{"compound": "PtAl4", "space_group": "I4/m", "system": "(110) surface, 13.1 Å film", "method": "DFT (PBEsol)", "surface energy γ [J/m^2]": 0.84}
{"compound": "PtPd₅Ge₃ (0 1 0) surface", "space_group": "Amm2", "system": "thickness t = 17.3 Å", "method": "PET-OMAD-S (machine-learned potential)", "surface energy γ [J/m^2]": 1.46}